Computed values

1. non-crystalline Al2O3 with 7.2 surface OH groups per square nanometer, reaction O-H* + AlMe2(OiPr) → O-AlMe(OiPr)* + CH4 (AlMe2(OiPr) = isopropoxodimethylaluminium) at a full inhibitor layer of aniline (bound by aniline + OH* → C6H6N* + H2O; 4.5 per nm²), 1.11 nm² cell: r2SCAN+rVV10 (remark: not checked against measurements; one patch of a glass that a learned potential made; the slab has a lower form) apparent barrier (transition state vs. separated reactants) 0.66 eV, ΔE‡ (from the adsorbed state) 1.20 eV, ΔETS, inhibited minus uninhibited surface, each at its best site 2.56 eV, reaction energy from the separated reactants to the separated products -1.25 eV
2. low quartz (silica), C replacing Si neighboring the O self-interstitial, charge +1, C1 symmetry, local vibrational mode: the 2nd highest of 2: PBEsol at r2SCAN's lattice (remark: its lab check passed, but had no case like this) harmonic wavenumber ν̃ 1469 cm^-1
3. TaPd2 [Immm], (101) top surface, current along [010], single crystal with fully diffuse surfaces: r2SCAN + a Boltzmann size-effect model (remark: not checked against measurements; its bulk resistivity comes from a calculation that missed its lab check) 295 K resistivity of a 5 nm-thick film 21.5 micro-ohm cm, 295 K resistivity of a 10 nm-thick film 17.1 micro-ohm cm, 295 K resistivity of a 20 nm-thick film 14.7 micro-ohm cm
4. silicon-I, substitutional Ge atom neighboring a substitutional Zn atom, charge 0, spin 1, about Cs symmetry, nucleus: Si with 3 Si at 2.33 to 2.35 Å and 1 Zn at 2.44 Å, 3.92 Å from the atom with the most spin, mean of 2 alike: DD-PBE0 on HSE06 geometries (remark: the ground state is unsure; the isotropic part lacks core polarization) A_iso(²⁹Si) -30.3 MHz, ²⁹Si dipolar hyperfine coupling T (A∥ = a_iso + 2T) -12.2 MHz
5. clean (110)-oriented GaP surface, reaction GaCH3(g) → GaCH3* (adsorption of a growth species), 1.25 nm² cell: r2SCAN+rVV10 (remark: its k-points omit Γ, so the gap may be too wide) computed gap of the thin slab with its surface states (before adsorption) 1.88 eV, computed gap of the thin slab with its surface states (with the molecule adsorbed) 1.81 eV
6. InGaZnO4 in the amorphous state, O atom (bonded to 1 In and 2 Ga at 1.87 to 2.15 Å), defect-free, quenched sample 1: LAK on r2SCAN geometries (remark: such values missed their lab check; a learned potential made the glass) ¹⁷O quadrupole coupling C_Q (eQV_zz/h) 5.18 MHz
7. the aqueous cleavage of the Al-O bond of Al(OH)2(H2O)-OSi(OH)3 (a cluster model of a silicate of Al) by HF, 3 further explicit waters, etchant at 1 mol/L, a path on which the metal first binds the new group: ωB97M-V/C-PCM//B3LYP-D4 (remark: this method missed its lab check; the change with temperature is unreliable; the metal has fewer neighbors than in many solids, so may react far more easily than its film; the metal may hold too few waters; ωB97M-V's barriers on metals are below measured ones; forms with a further bridge, which can be much lower, were left out) log10 of the Eyring rate constant per bond (s⁻¹) at 80 °C and 1 M etchant 6.1
8. gas-phase reaction Al(C2H5)Cl2 → AlCl2 + C2H5: ωB97M(2)//PBE0-D3(BJ) (remark: not checked against measurements) enthalpy of reaction at 298 K 330.8 kJ mol⁻¹
9. zincblende aluminum arsenide, O replacing As neighboring interstitial H, charge 0, Cs symmetry, local vibrational mode: the 5th highest of 10 found about its light atoms: r2SCAN (remark: further local modes may be missing) proportion of the vibrational mode's kinetic energy localised on the oxygen of the defect 0.51, KE(Al)/KE(mode) for Al at 1.88 Å from defect O (higher ratio of 2 such atoms) 0.20, proportion of the vibrational mode's kinetic energy carried by an Al neighbour 1.88 Å away from the O of the defect (lesser share of 2 such neighbours) 0.20, vibration angle of the defect's O atom from a ⟨100⟩ direction 21 degrees
10. reaction Pt(cod)* → Pt* + cod* on Si-terminated PtSi(011) (axes b < a < c), cod: 1,5-cyclooctadiene: harmonic transition-state theory on r2SCAN+rVV10//rev-vdW-DF2 (remark: the same calculation in rev-vdW-DF2 missed its lab check on barriers; the saddle has no imaginary mode on a rigid slab) decadic logarithm of the forward rate coefficient in s⁻¹ at 200 °C -4.9, decadic logarithm of the forward rate coefficient in s⁻¹ at 300 °C -1.8, decadic logarithm of the forward rate coefficient in s⁻¹ at 400 °C 0.3, log10 of the reverse reaction rate per site in s⁻¹ at unit coverages and 300 °C 3.0
11. the reaction IrH(PF3)4(g) + SiHCl3(g) + 1/2 H2(g) → IrSi(s) + 4 PF3(g) + 3 HCl(g): ωB97M-V with measured sublimation enthalpies and rev-vdW-DF2's formation energy of the solid (remark: this method missed its lab check) 298 K reaction enthalpy 3.34 eV
12. two-atom system of uncharged Ca and Y in free space, lowest electronic state found: scalar-relativistic r2SCAN highest occupied orbital eigenvalue εH at 1.2 Å -3.50 eV, highest occupied orbital eigenvalue εH at 1.3 Å -3.38 eV, highest occupied orbital eigenvalue εH at 1.4 Å -3.13 eV, highest occupied orbital eigenvalue εH at 1.5 Å -2.74 eV, highest occupied orbital eigenvalue εH at 1.6 Å -2.47 eV, highest occupied orbital eigenvalue εH at 1.8 Å -2.24 eV
13. two-step (AB) thermal ALD of Mo on single-crystal Mo(110), A = Mo(C6H6)2, B = H2, doses: 10 Pa for 2 s then 100 Pa for 10 s, with 5 s purges: a mean-field microkinetic model on rev-vdW-DF2 (worse than guessing on published processes) (remark: this model missed its lab check; the model has no sink for the precursor's carbon, so any that stays limits growth; no growth of Mo, with solid MoC favoured; that may be false, as this functional puts deposition too far uphill; the precursor alone deposits more if its residues can form a compound) net Mo growth per cycle at 400 °C 0.011 atoms/nm²
14. gas-phase dissociation TeCl(OEt)⁻ → TeCl⁻ + OEt: ωB97M-V//ωB97X-D3(BJ) (remark: not checked against measurements; a structure keeps a stray imaginary mode) ΔE_diss(0 K) 1.79 eV
15. SiCl3CH3* → SiCl2CH3* + Cl* on Ru(0001): harmonic transition-state theory on RPBE//rev-vdW-DF2 (remark: the reactant is unbound in this method, so this means little) decadic logarithm of the forward rate coefficient in s⁻¹ at 200 °C 6.6, decadic logarithm of the forward rate coefficient in s⁻¹ at 300 °C 7.7, decadic logarithm of the forward rate coefficient in s⁻¹ at 400 °C 8.4
16. gaseous Ir(Me-amd)(CO)⁻, doublet, rearranged, anion of: carbonyl(N,N'-dimethylacetamidinato)iridium: ωB97X-D3(BJ) Ir-N distance (min.) 2.095 angstrom, Ir-C distance (min.) 1.798 angstrom
17. F-doped β-Ga2O3 (C2/m, 5.56% of O sites substituted, 3.2×10²¹ cm⁻³), periodic array of neutral dopants, site beside 3 Ga (1 of them tetrahedral), at the undoped r2SCAN lattice, site symmetry m: r2SCAN (remark: not checked against measurements; another form is close in energy, and other methods may prefer it) ⟨dNN⟩ around F 2.077 angstrom, smallest first-neighbour distance around fluorine 1.935 angstrom, length of the longest bond between fluorine and its nearest neighbours 2.148 angstrom, displacement Δr of F relative to the host lattice site 0.12 angstrom, average distance from the original host atom to its nearest neighbors before substitution 1.909 angstrom, mean Δa/a0 (free cell) 0.762 %
18. cubic sodium thallide [Fd-3m], r2SCAN structure: HSE06 + Boltzmann transport with a constant mean free path (remark: not checked against measurements; the lattice has imaginary phonons at 295 K in one or more functionals) [ρ(B) − ρ(0)]/ρ(0) (orbital, B ⊥ J, mean of three axes, Bλ = 100 T nm) 3.2 %, [ρ(B) − ρ(0)]/ρ(0) (orbital, B ⊥ J, mean of three axes, Bλ = 1000 T nm) 90 %, longitudinal orbital MR (three-axis average, field × mean free path = 100 T nm) 2.2 %, longitudinal orbital MR (three-axis average, field × mean free path = 1000 T nm) 41 %
19. wurtzite GaN with Lu on 16.7% of the cation sites, stress-free, one quasi-random Ga40Lu8N48 cell, lowest unconstrained path found for polarization reversal in 48 formula units: HSE06 on r2SCAN+rVV10 geometries (remark: not checked against measurements) switching barrier Eb 89.8 meV per formula unit
20. amorphous indium gallium zinc oxide with an atomic ratio of In:Ga:Zn = 1:3:6, Ga atom (bonded to 4 O; 3.57 Å from the defect) at an O vacancy holding one H (charge -1; as H on metal; the missing O was bonded to 2 Ga and 1 Zn; nearest metals Ga at 1.8 Å, Zn at 2.0 Å, Ga at 2.4 Å, Zn at 2.5 Å and Zn at 3.1 Å): LAK on r2SCAN geometries (remark: such values missed their lab check; a learned potential made the glass; it may ionize in a larger cell; metals trap two of the electrons, and in HSE06 such forms are almost never as stable as charge +1) ⁷¹Ga quadrupole coupling constant (C_Q) 10.6 MHz
21. the transition state of the gas-phase protolysis MoO2F2 + HCl → MoO2ClF + HF, singlet path: ωB97X-D3(BJ) distance between the H and F atoms of the bond being made 1.26 angstrom, BO_Mayer(H–F) of the forming bond 0.31
22. orthorhombic ordered Hf0.5Zr0.5O2 [Cmmm], interstitial P: r2SCAN (remark: the spin is unsure; a lower state may be missing) number of unpaired spins in charge state +5 0.0, number of unpaired spins in charge state +3 0.0, number of unpaired spins in charge state -1 0.0, number of unpaired spins in charge state -3 0.0, number of unpaired spins in charge state -4 1, number of unpaired spins in charge state -5 0.0
23. gas-phase dissociative electron attachment e⁻ + MoCl5(NMe3) → MoCl4(NMe3) + Cl⁻: r2SCAN-D4//ωB97X-D3(BJ) (remark: not checked against measurements) thermodynamic threshold energy at 0 K -1.71 eV
24. (001) slab of HfO2 in the polar orthorhombic Pca2_1 phase between the LaO faces of shorted LaNiO3(001) electrodes, 8 cation planes thick, cubic perovskite LaNiO3 strained to fit the film, abrupt single-domain model, polarization counted from cubic fluorite: PBEsol on r2SCAN+rVV10 geometries (remark: not checked against measurements; the electrode is strained by up to 6.6%; an electrode reconstructed) Ez in the film (+z along the out-of-plane polarization) -1.6 MV/cm
25. bare (110) face of tungsten, reaction Mo(CO)6 → Mo(CO)5* + CO* at a full inhibitor layer of aniline (bound by aniline → C6H6N* + ½ H2; 2.0 per nm²), less one molecule per cell,, 1.48 nm² cell: rev-vdW-DF2//r2SCAN+rVV10 (remark: not checked against measurements; other bonds change too) reaction energy from the separated reactants to the adsorbed products -5.60 eV
26. SiC (polytype 3C, space group F-43m, dopant N, C-site dopant occupancy 6.25%, concentration 3.0×10²¹ cm⁻³), periodic array of neutral dopants, at the undoped r2SCAN lattice, no spin-orbit coupling: r2SCAN (remark: the same calculation in HSE06 missed its lab check; the Fermi level is uncertain) height of the Fermi level above the valence band top 2.700 eV
27. wurtzite AlN [P63mc], Al on N's site, charge -1, spin 1/2, about Cs symmetry, nucleus: Al with 3 N at 1.89 to 1.90 Å and 1 Al at 2.25 Å, 2.25 Å from the atom with the most spin: PBEsol on HSE06 geometries aluminum-27 nuclear quadrupole coupling eQV_zz/h -6.82 MHz, site spin magnetisation (Voronoi-cell integration) 0.017 electrons
28. CH3CNHC* → CH3CNC* + H* on Rh(111): harmonic transition-state theory on optB88-vdW//rev-vdW-DF2 (remark: the same calculation in rev-vdW-DF2 missed its lab check on barriers) decadic logarithm of the forward rate coefficient in s⁻¹ at 200 °C -0.6, decadic logarithm of the forward rate coefficient in s⁻¹ at 300 °C 1.8, decadic logarithm of the forward rate coefficient in s⁻¹ at 400 °C 3.4, log10 of the reverse reaction rate per site in s⁻¹ at unit coverages and 300 °C 0.9
29. trigonal Ni2Al3 [P-3m1], randomly distributed substitutional Al on Ni sites, 12.0 per 100 lattice sites, or 30% of the Ni sites: PBEsol (remark: many defects may have changed form on relaxing) smallest nearest-neighbour separation between nickel atoms 2.62 angstrom, smallest separation between any nickel atom and its nearest aluminum neighbour 2.30 angstrom, smallest nearest-neighbour separation between aluminum atoms 2.48 angstrom
30. an N vacancy near the interface of SiO2 on GaN(1-100), 0.5 Å into the GaN from interface 1, total charge +1, reaction: the N vacancy + H2 → 2 H on its cations: r2SCAN + transition-state theory with a kT/h prefactor (remark: one path at one site in one model; not checked against measurements) log10 of the ZPE-corrected reverse rate constant in s⁻¹ at 125 °C -10.7, log10 of the ZPE-corrected reverse rate constant in s⁻¹ at 400 °C -0.8
31. bare Cu(111), reaction Ru(tmm)(CO)3 → Ru(tmm)(CO)2* + CO* (Ru(tmm)(CO)3 = tricarbonyl(trimethylenemethane)ruthenium) at a full inhibitor layer of butanethiol (bound by BuSH → C4H9S* + ½ H2; 6.1 per nm²), less one molecule per cell,, 1.48 nm² cell, gas at 10 Pa: transition-state theory on rev-vdW-DF2//r2SCAN+rVV10 (remark: not checked against measurements; from a constrained structure, not a true saddle; the inhibitors move aside, over an unknown barrier; the product can fall back, so it assumes a further step that takes 1 s; with estimated vibrations) lg(r_net / s⁻¹) per site, competing pathways excluded, T = 150 °C -44.3, lg(r_net / s⁻¹) per site, competing pathways excluded, T = 250 °C -38.3, lg(r_net / s⁻¹) per site, competing pathways excluded, T = 350 °C -34.3
32. orthorhombic chromium tetraboride [Immm], r2SCAN structure, axes a < b < c: LAK (remark: the lattice has imaginary phonons at 295 K in one or more functionals) ballistic-limit conductance per cross-sectional area, current crossing the (001) plane 0.244 ×10¹⁵ S/m², ballistic-limit conductance per cross-sectional area, current crossing the (100) plane 0.110 ×10¹⁵ S/m², ballistic-limit conductance per cross-sectional area, current crossing the (010) plane 0.274 ×10¹⁵ S/m², ballistic-limit conductance per cross-sectional area, current crossing the (110) plane 0.171 ×10¹⁵ S/m², ballistic-limit conductance per cross-sectional area, current crossing the (101) plane 0.160 ×10¹⁵ S/m², ballistic-limit conductance per cross-sectional area, current crossing the (011) plane 0.254 ×10¹⁵ S/m²